Compound	Symmetry	System	Theory	Remark	Result
V_O + N near the interface of a-SiO₂ on a-InGaZnO₄	-	5.6 Å from interface 1 on the amorphous SiO₂ side	hybrid DFT (HSE06)	one site in one model; the passivant doesn't stay bonded at the defect; this method missed its lab check	isotropic N-14 hyperfine coupling of the atom with the most spin (charge state +4) 17.3 MHz
β-phase Si₃N₄(0001) at coverages of 6.0 NH₂ nm⁻² and 6.0 NH nm⁻²	-	reaction N-H* + Mg(EtCp)2 → N-Mg(EtCp)* + EtCpH (first ligand exchange), A_cell = 1.50 nm²	RPBE//r²SCAN+rVV10	not checked against measurements	reaction energy (from the separated reactants to the separated products) 0.42 eV; reaction energy (from the separated reactants to the separated products, at the best site found) 0.30 eV; reaction energy (from the separated reactants to the adsorbed products, before desorption) 1.42 eV
titanium monosilicide	Pnma	Bᵢ–V_Ti complex	DFT-PBEsol	not checked against measurements; a lower pair with a displaced host atom isn't counted; only metastable, as the same atoms are lower as a pair	formation energy relative to that of B's most stable site (extreme Ti-rich limit, where a native defect costs no energy) 6.01 eV; formation energy relative to that of B's most stable site (extreme Si-rich limit, where a native defect costs no energy) 0.00 eV; formation energy relative to that of B's most stable site (chemical potentials midway between their two extremes) 2.68 eV
zb-ZnS(110) with 1 ML H₂S (one per top Zn), a third of the H₂S dissociated to SH + H	-	etch step *Zn + *SH + HCl(g) + H2O(g) → *Zn-Cl + H2O(g) + H2S(g) (HCl turning SH into H2S, with H2O as the proton's relay), 1.22 nm² slab cell	transition-state theory on rev-vdW-DF2//r²SCAN+rVV10	not checked against measurements; the reference surface relaxed to a lower form	log10 of the rate constant of crossing the barrier in s⁻¹ (from the adsorbed state, 25 °C) 3.6; log10 of the rate constant of crossing the barrier in s⁻¹ (from the adsorbed state, 250 °C) 8.1; log10 of the rate constant of crossing the barrier in s⁻¹ (from the adsorbed state, 600 °C) 10.5
zinc-blende Si₀.₅Ge₀.₅	-	Ta_Si center, an ordered alloy, charge -1, spin 1, about Td symmetry, nucleus: Ge with 3 Si at 2.39 Å and 1 Ta at 2.52 Å, 2.52 Å from the atom with the most spin, mean of 4 alike	r²SCAN on HSE06 geometries	-	net spin on the atom (in its Voronoi cell) 0.041 electrons
zirconium orthosilicate	I4₁/amd	V_Zr center, total magnetic moment 1 μB for q = +1 and 0 μB for q = 0	HISS	-	mass-weighted displacement ΔQ between the charge states (+1/0) 2.22 amu^½ Å; largest displacement of an atom between the charge states (+1/0) 0.19 Å
polar orthorhombic (Pca21) ZrO2 with Al on 12.5% of the cation sites and compensating vacancies on 3.12% of the O sites, with the dopants filling adjacent cation planes in turn, normal to the polar phase's c axis	-	stress-free, Zr28Al4O62 cell	r²SCAN+rVV10	not checked against measurements; the polar phase is strongly distorted; uncertain, as one strain is very soft	Hill bulk modulus 184 GPa; Hill shear modulus 75 GPa
amorphous In-Ga oxide (In:Ga = 2:1)	-	In atom (with a share of the trapped electrons; neighbours O at 2.18, 2.22, 2.37, 2.38 and 2.52 Å; nearest metal Ga at 2.72 Å; 3.42 Å from the defect) at an O vacancy holding one H (charge -1; as H on metal; the missing O was bonded to 2 In and 1 Ga; nearest metals Ga at 1.9 Å, In at 2.1 Å, In at 2.3 Å, In at 3.2 Å and Ga at 3.3 Å)	HSE06 on r²SCAN geometries	such values missed their lab check, which had only other elements; a learned potential made the glass; metals trap two of the electrons, and in HSE06 such forms are almost never as stable as charge +1	quadrupole coupling C_Q of ¹¹⁵In -304 MHz; field-gradient asymmetry η 0.61
bare monoclinic ZrO2(-111)	-	etch step *OH + *OH → *O + H2O(g) (H2O forming from OH and a neighbouring OH; once the site has reacted with 2 HCl), 1.33 nm² cell	r²SCAN+rVV10	not checked against measurements; other bonds change too; the initial surface may have a lower form	reaction energy (to the separated products, at the best site found) 1.35 eV
the aqueous cleavage of the Si-N bond of Si(NH2)2F-N(SiH3)2 (a cluster model of silicon nitride) by H2PO4⁻	-	3 further explicit waters, etchant at 1 mol/L, associative path	PBE0-D3(BJ)/SMD//B3LYP-D4	this method missed its lab check	Gibbs energy of the reactant complex relative to the separated reactants (25 °C) 12.9 kJ/mol; Gibbs energy of the first transition state relative to the separated reactants (Si-O forms and H transfer, 25 °C) 30.1 kJ/mol; Gibbs energy of the first intermediate relative to the separated reactants (adduct, 25 °C) -16.4 kJ/mol; Gibbs energy of the second transition state relative to the separated reactants (H transfer, 25 °C) -6.5 kJ/mol; Gibbs energy of the second intermediate relative to the separated reactants (adduct, 25 °C) -22.0 kJ/mol; Gibbs energy of the third transition state relative to the separated reactants (Si-O forms and H transfer, 25 °C) 0.1 kJ/mol
amorphous oxide of In and Ga in the atomic ratio 1:1	-	O atom (bonded to 3 In and 1 Ga; 3.02 Å from the defect) at an O vacancy (charge +2; the missing O was bonded to 2 In and 1 Ga; nearest metals In at 1.9 Å, In at 2.3 Å, Ga at 2.6 Å, Ga at 3.1 Å and In at 3.2 Å)	DFT (r2SCAN)	such values missed their lab check; a learned potential made the glass	quadrupole coupling C_Q of ¹⁷O 2.94 MHz; field-gradient asymmetry η 0.48
monoclinic hafnia	P2₁/c	Ca_Hf–Si_Hf complex, charge -1, spin 1/2, about C1 symmetry, nucleus: Hf with 7 O at 2.05 to 2.23 Å, 3.1 Å from the atom with the most spin	PBEsol on HSE06 geometries	this charge is never the stable one	net spin on the atom (in its Voronoi cell) -0.003 electrons
Ir(cod) adsorbed on Ir(100)	-	cod: 1,5-cyclooctadiene	RPBE//rev-vdW-DF2	the same calculation in rev-vdW-DF2 missed its lab check	formation energy (against Ir(s), CH4(g) and H2(g)) 8.03 eV
elementary step Al(CH₃)₂* + RhCl₃* → Al(CH₃)₂Cl* + RhCl₂* on Al/Rh-terminated RhAl(110)	-	-	harmonic transition-state theory on r²SCAN+rVV10//rev-vdW-DF2	the same calculation in rev-vdW-DF2 missed its lab check on barriers; close to its periodic image, so may depend on the cell's size; no saddle, as the path falls straight to the products	log10 of the forward rate constant in s⁻¹ (200 °C, per site at unit coverages) 11.1; log10 of the forward rate constant in s⁻¹ (300 °C, per site at unit coverages) 11.2; log10 of the forward rate constant in s⁻¹ (400 °C, per site at unit coverages) 11.3; log10 of the backward rate constant in s⁻¹ (300 °C, per site at unit coverages) 4.4
O at the coincidence interface of Cu(111) with two sheets of 2H-MoS2	-	areal solute density 1/1.04 nm⁻², commensurate 19:12 surface cells, θ = 6.6°, ε(MoS₂) = -0.2%, -0.2%	r²SCAN+rVV10	not checked against measurements; an idealized interface, with no sites tried inside the MoS2	free-surface segregation energy from an interstitial site in bulk Cu (negative if bound) (solute on the Cu fracture surface) -1.93 eV
TaN	P-6m2	Pd migration by the vacancy mechanism, on N's site, paired with a vacancy of N	DFT (r2SCAN)	not checked against measurements; activation energies built on it missed their lab check	migration barrier (within the (001) plane) 4.07 eV; upper bound on the migration barrier (in all three dimensions) 4.70 eV; top of the highest hop in which the guest moves (above the lowest guest-vacancy pair) 1.01 eV
the reaction N2H4* → 2 NH2* on Rh(111) precovered with 1.3 hfac per nm²	-	1.57 nm² cell, hfac: hexafluoroacetylacetonate	rev-vdW-DF2	this method missed its lab check on clean surfaces' barriers	activation barrier from the adsorbed reactant 0.62 eV; reverse activation barrier from the separately adsorbed products 1.79 eV
non-crystalline In–Ga–Zn oxide with [In]:[Ga]:[Zn] = 2:3:1	-	O atom (bonded to 2 In and 1 Ga at 1.81 to 2.13 Å), pristine, quenched model 6	LAK on r²SCAN geometries	such values missed their lab check; a learned potential made the glass	quadrupole coupling C_Q of ¹⁷O 4.78 MHz
wurtzite GaN with Lu on 33.3% of the cation sites	-	(0001) film at -3% biaxial strain, one quasi-random Ga32Lu16N48 cell, uniform polarization reversal through the layered hexagonal structure	DFT (r2SCAN)	not checked against measurements	switching barrier 466.5 meV per formula unit; energy of the reversed state relative to the start, with the dopants left in place 2.9 meV per formula unit; spontaneous polarization (half the charge switched along c) 125.7 μC/cm²
diffusion of the pair of substitutional S and a vacancy on Ru sites along the coincidence interface of RuAl(110) with Ti(0001)	-	heterointerface cell of 10:18 surface cells at 5.3°, Ti lattice strained to fit by -2.2% and -4.2%	DFT-PBEsol	the same calculation in r2SCAN missed its lab check; an idealized interface; metastable, as the host can rebuild around the defect; a path might leave an antisite behind; the defect's lowest form includes an antisite, and might come apart	migration barrier in the easiest direction minus the bulk's 1.19 eV; migration barrier in the easiest direction minus the bulk's, plus the segregation energy 0.11 eV
non-crystalline In–Ga–Zn oxide with [In]:[Ga]:[Zn] = 1:2:1	-	O atom (bonded to 1 In, 1 Ga and 1 Zn; 3.17 Å from the defect) at interstitial H (charge -1; as a hydroxyl; nearest metals Zn at 2.2 Å, Ga at 2.2 Å, In at 2.7 Å, Zn at 2.8 Å and Ga at 3.1 Å)	HSE06 on r²SCAN geometries	such values missed their lab check; a learned potential made the glass; metals trap two of the electrons, and in HSE06 such forms are almost never as stable as charge +1	quadrupole coupling C_Q of ¹⁷O 5.53 MHz
ordered Ga₀.₇₅Al₀.₂₅P	P4̄3m	W_Al center, ordered phase of the alloy	DD-RSH-CAM	spin-orbit coupling matters here, and is left out; less sure for a partly filled d or f shell	transition level above valence band (+1/0) 1.29 eV; transition level below conduction band (+1/0) 1.08 eV; transition level above valence band (0/-1) 1.77 eV; transition level below conduction band (0/-1) 0.60 eV
amorphous oxide of Ga and Zn in the atomic ratio 2:1	-	Ga atom (bonded to 4 O at 1.83 to 1.94 Å), pristine, quenched model 3	LAK on r²SCAN geometries	such values missed their lab check; a learned potential made the glass	quadrupole coupling C_Q of ⁷¹Ga 20.9 MHz
gallium(III) nitride	-	Nb_Ga center, charge 0, spin 1, about C3v symmetry, nucleus: Ga with 4 N at 1.93 to 1.96 Å, 3.32 Å from the atom with the most spin, mean of 3 alike	DD-PBE0 on HSE06 geometries	-	quadrupole coupling eQVzz/h of ⁶⁹Ga -5.04 MHz; net spin on the atom (in its Voronoi cell) 0.013 electrons
aluminum nitride	-	Au_Al center, total magnetic moment 2 μB for q = 0 and 1 μB for q = -1	HISS	such barriers missed their lab check, and real ones can be far lower	Marcus capture barrier (hole capture at charge -1) 1.33 eV
NH₂NH adsorbed on F-precovered Ru(0001) with 11.8 F atoms per nm²	-	slab cell with a surface area of 1.02 nm²	RPBE//rev-vdW-DF2	the same calculation in rev-vdW-DF2 missed its lab check on clean surfaces	formation energy (against NH3(g) and H2(g)) 1.37 eV; change in adsorption energy from the clean surface (positive if weaker) 0.28 eV
(101)-oriented α-cristobalite SiO₂ with a single-silanol surface concentration of 4.9 × 10¹⁴ cm⁻²	-	surface O atom (bonded to Si, and to V of the adsorbate; 0.1 Å above the adsorbate-free surface's top heavy atom) beside the adsorbed product of the step O-VOCl2* + H2O → O-VOCl(OH)* + HCl (earlier: VOCl3 binds at O-H and loses Cl as HCl), adsorbed at a surface density of 0.61 × 10¹⁴ per cm²	r²SCAN+rVV10	the product may have lower forms	bond length O-Si 1.63 Å; bond length O-V (to the adsorbate) 1.75 Å
TiN/Al₀.₆₇Sc₀.₃₃N/TiN stack in short circuit ((0001)-oriented wurtzite film, Ti-terminated (111) electrodes)	-	8 ML (cation planes), minority cation in zigzag chains, rocksalt TiN strained in-plane to the film, sharp interfaces, single domain, interfacial metal layer of the top electrode replaced by Nb, P pointing away from the top interface	RPBE on r²SCAN+rVV10 geometries	not checked against measurements; the electrode is strained by up to 5.6%	shift of the top interface's electron barrier from the unmodified interface's -0.02 eV
amorphous oxide of In and Ga in the atomic ratio 1:5	-	O atom (bonded to 3 Ga; 3.22 Å from the defect) at an O vacancy (charge +2; the missing O was bonded to 1 In and 2 Ga; nearest metals Ga at 2.4 Å, Ga at 2.6 Å, In at 2.6 Å, In at 3.0 Å and Ga at 3.1 Å)	HSE06 on r²SCAN geometries	such values missed their lab check; a learned potential made the glass; includes a lasting rearrangement of the glass	quadrupole coupling C_Q of ¹⁷O 5.70 MHz
In at the Σ17 (530)[001] symmetric tilt grain boundary in bcc Mo	-	one solute atom per 0.87 nm²	DFT (r2SCAN)	this method missed its lab check	segregation energy from a substitutional site in bulk Mo (negative if bound) (most stable site) -0.75 eV
cubic diamond (carbon)	-	Nb_C center, total magnetic moment 0 μB for q = +1 and 1 μB for q = 0	DD-r²SCAN	such values missed their lab check	relaxation energy (charge +1, from the geometry of charge 0) 0.54 eV; Huang Rhys factor (charge +1, from the geometry of charge 0) 15; effective phonon energy (charge +1, along the +1/0 configuration coordinate) 37 meV; relaxation energy (charge 0, from the geometry of charge +1) 0.81 eV; Huang Rhys factor (charge 0, from the geometry of charge +1) 31; effective phonon energy (charge 0, along the +1/0 configuration coordinate) 26 meV
the reaction SiH2I2* → SiH2I* + I* on Co/Si-terminated CoSi(100) precovered with 4.3 PF3 per nm²	-	1.17 nm² cell	r²SCAN+rVV10//rev-vdW-DF2	the same calculation in rev-vdW-DF2 missed its lab check on clean surfaces' barriers; only an estimate, as no saddle converged; the slab's lower magnetic state isn't used; it binds differently on the clean surface	energy of the transition state less that on the clean surface, both relative to the gas 2.56 eV